DFT results

crystal & case & theory & remark & energy relative to AcBbA BcCaB stacking [meV per unit cell] & interlayer spacing between the facing atomic planes [Å] \\
\hline
bilayer of α-In2Se3 (fourfold side down) on α-In2Se3 (fourfold side up) in AcBbA AbBcA stacking & at +1% biaxial strain, sites lettered from the bottom, anions in capitals & r2SCAN+rVV10 & not checked against measurements; a layer's own planes slip at some shifts, so it may keep its form only by symmetry & 95.70 & 3.931 \\